DFT results

HSE06 run on chalcopyrite AgInS2 in I-42d finished: lattice constant a = 5.915 Å, lattice constant c = 11.35 Å, density = 4.797 g/cm³, mean distance to the nearest neighbour = 2.502 Å, shortest distance from Ag to its first shell of neighbours = 2.580 Å, longest distance from Ag to its first shell of neighbours = 2.580 Å [measured: a = 5.828, c = 11.19 Å (chalcopyrite, L.T., 298 K), density = 5 g/cm³ (chalcopyrite, X-ray)]
DD-RSH-CAM run on Al4GeO8 in C2/m finished: calculated band gap = 8.30 eV
PBEsol run on Fe3Ge in Pm-3m, +1.6% biaxial strain in the (001) plane finished: net magnetic moment = 1.56 μB per atom [measured: unstrained Fe3Ge (cubic, Pm-3m): saturation moment per atom = 1.65 μB]
BLYP run on ZrSr2O3F2 in P4/nmm, tetragonal (remark: doubtful: it includes the strain energy of another functional's geometry) finished: formation energy = -3.62 eV per atom
PBEsol+DMFT run on HfCo3B in Pm-3m finished: calculated band gap = 0.00 eV
r2SCAN run on CuAcSO6 in P312, trigonal finished: calculated band gap = 0.99 eV
MACE-MPA-0 (machine-learned potential) run on WIrTiAl in F-43m finished: formation energy = -0.24 eV per atom
SevenNet-0 (machine-learned potential) run on Pd5FeRu2 in I4/mmm, tetragonal (remark: not the ground state) finished: volume = 14.6 Å³ per atom